Cs7Rb3Se5 in I-4m2 by GGA-PBE -> calculated E_g^dir 1.80 eV
Fe₄La₂Sr₂O₁₁ in P4/mmm by r²SCAN -> magnetization M 0.00 μB/atom
NaGeB₃ in Cm by r²SCAN -> calculated density 3.43 g/cm^3, energy of cohesion 4.81 eV per atom
LiCaMn6O8 in Fm-3m by r²SCAN -> V/N 10.6 Å3/atom
AgSi2BP4 in I-4 by HSEsol -> magnetization M 0.00 μB/atom
Rb2MnCrO4 in I-4 by r²SCAN -> ΔH_f -1.99 eV per atom
TlAsO₃ in P3̄1c by r2SCAN+rVV10 -> calculated E_g^dir 2.89 eV
SnAgLa₃S₇ in P6₃ by r2SCANh -> magnetization M 0.00 μB/atom
IrNaCs₂F₆ in P3̄m1 by r2SCAN+rVV10 -> magnetization M 0.00 μB/atom
CoRbS₂ in Cmcm by r²SCAN -> magnetization M 0.00 μB/atom
HfGaSi in Cmcm by r²SCAN -> magnetization M 0.00 μB/atom
GaPtY in P6̄2m by r²SCAN -> bulk modulus B_0 119 GPa
Cr₃V in Fm3̄m by r²SCAN -> maximum local magnetic moment 2.29 Bohr magnetons, spontaneous magnetization 0.11 T, magnitude of the spin polarisation of the Fermi-level density of states 57 %, energy gain of the FM state over the most stable alternative spin configuration -93 meV per magnetic atom
BiBr in C2/m by r2SCAN+D4 -> calculated density 6.42 g/cm^3, energy above the convex hull of competing phases 32 meV atom⁻¹
Co₈O₉ in Cm by r2SCAN+U -> maximum local magnetic moment 2.73 Bohr magnetons, spontaneous magnetization 0.00 T, energy gain of the FM state over the most stable alternative spin configuration -116 meV per magnetic atom
HfNa₂Se₃ in C2/m by HSE -> V/N 23.9 Å3/atom